Task: estimate the TM result for NbTe₅ [No. 63].
Answer: average DOS within approximately ±0.4 eV of the Fermi level 0.457 states/eV per atom

Task: estimate the GAM result for substitutional zirconium on the lanthanum site (Zr_La) in LaYPt₂ [No. 38] (1 out of 6) (remark: doubtful: it relaxed to a cell whose proportions differ from the given one's by over 8%).
Answer: energy of substitution 0.7 eV

Task: estimate the PBEsol result for substitutional bismuth on the germanium site (Bi_Ge) (site 1 of 3) in La₂Cu₄Ge₃As [No. 99] (1 out of 9).
Answer: average DOS within approximately ±0.4 eV of the Fermi level 0.315 states/eV per atom

Q: What does SevenNet-l3i5 (machine-learned potential) give for substitutional bismuth on the molybdenum site (Bi_Mo) (site 2 of 2) in VMo₂TaS₈ [No. 25] (1 out of 4) (remark: doubtful: it includes the strain energy of another functional's geometry)?
A: The energy of substitution is 4.8 eV.

Q: What does r2SCAN give for a neutral Ca-on-Ba antisite in BaCaCuAl [R3m] (28-atom cell)?
A: The average outward displacement of the defect's nearest neighbors is 0.000 angstrom and the maximum atomic displacement in the host lattice is 0.108 angstrom.

Task: estimate the r2SCAN result for a (10-11) slab of FeCo₂Ni₂ [No. 166] (film thickness 6.4 Å).
Answer: magnetic moment per atom 1.7 μB per atom

Task: estimate the LDA result for Bi substituting for Te in CaYCuSTe2 [Cmcm] (1 in 12).
Answer: calculated E_gap (HOMO-LUMO) 0.000 eV

Task: estimate the PBEsol result for a (001) slab of ScFe₄P₂ [No. 136] (film thickness 8.8 Å).
Answer: workfunction 4.4 eV

Q: What does PET-OMAD-S (machine-learned potential) give for substitutional sulfur on the nitrogen site (S_N) (4-fold site) in Nb₄N₅ [No. 87] (1 out of 20)?
A: The energy of substitution is 1.2 eV.

Q: What does PET-OMat-S (machine-learned potential) give for Ca₂LaCu₄Ga₂ [No. 12]?
A: The Voigt–Reuss–Hill shear modulus is 25.04 GPa, the VRH Young's modulus is 65.87 GPa, the Poisson's ratio from the Hill-averaged bulk and shear moduli is 0.315, the longitudinal wave velocity of the polycrystalline aggregate is 4.098 km/s, the polycrystalline shear wave velocity is 2.129 km/s and the ΘD (elastic) is 259.4 K.

Task: estimate the HSE06 result for a (10-10) slab of La₂AsBi [No. 166] (film thickness 7.7 Å).
Answer: calculated band gap 0.0 eV

Q: What does HSE06 give for a neutral vacancy on the vanadium sublattice (v_V) in NbV₂C₂ [No. 166] (35-atom supercell)?
A: The average DOS within approximately ±0.4 eV of the Fermi level is 0.346 states/eV per atom.

Q: What does r2SCAN give for a neutral yttrium-on-hafnium antisite defect (Y_Hf) in YHfSb [No. 129] (24-atom cell, μi = μi(pure element))?
A: The ΔEf is 0.0 eV.

Task: estimate the HSE06 result for B₈As₃P₅ [No. 8].
Answer: P–neighbour distance averaged over the 4 closest atoms 1.968 angstrom and As–neighbour distance averaged over the 4 closest atoms 2.048 angstrom

Q: What does r2SCAN+D3(BJ)-ATM give for substitutional cadmium on the indium site (Cd_In) (site 6 of 6) in ZnIn₆GeN₈ [No. 6] (1 out of 12)?
A: The energy of substitution is 2.4 eV.

Task: estimate the PBEsol result for the neutral oxygen interstitial (Oᵢ) in L12 CrNi₃ [No. 221] (32-atom supercell).
Answer: average DOS within approximately ±0.4 eV of the Fermi level 1.183 states/eV per atom, spin polarisation of the electronic states near the Fermi level 57.93 %, total spin magnetic moment of the cell 21.76 Bohr magnetons and highest spin magnetic moment among all atomic sites 2.196 Bohr magnetons

Task: estimate the HSE03 result for a neutral vacancy on the sodium sublattice (V_Na) (site 2 of 3) in Na₅NpO₆ [No. 12] (36-atom supercell) (remark: doubtful: the k-mesh, or the interpolation on it, may be too coarse).
Answer: calculated maximum gap around the Fermi energy 2.447 eV and calculated E_gap (HOMO-LUMO) 0.000 eV

Q: What does r2SCAN give for PtBi₂Se [No. 166]?
A: The average volume per atom is 25 Å3/atom.

Q: What does r2SCAN give for SnGe₆Se₃S₂Te₂ [No. 44]?
A: The S–neighbour distance averaged over the 6 closest atoms is 2.885 angstrom.

Q: What does MACE-MPA-0 (machine-learned potential) give for substitutional indium on the magnesium site (In_Mg) in MgCo₂B₂ [No. 139] (1 out of 5)?
A: The energy of substitution is 1.5 eV.

Q: What does HISS give for a neutral vacancy on the hafnium sublattice (V_Hf) in Ti₂HfNb₂C₅ [No. 160] (40-atom supercell)?
A: The average DOS within approximately ±0.4 eV of the Fermi level is 0.193 states/eV per atom.

Task: estimate the PBEsol result for a neutral vacancy on the lithium sublattice (V_Li) (3-fold site) in Li₂MgCoF₆ [No. 146] (40-atom cell, μi = μi(pure element)).
Answer: ΔEf 3.4 eV

Task: estimate the HISS result for a (110) slab of Mo₄Cr [No. 87] (film thickness 4.9 Å) (remark: doubtful: it includes the strain energy of another functional's geometry).
Answer: surface energy 3.8 J m⁻²

Task: estimate the PBEsol result for substitutional cadmium on the palladium site (Cd_Pd) (site 2 of 3) in Pd₃Cu₃In₂ [No. 47] (1 out of 12).
Answer: energy of substitution 1.5 eV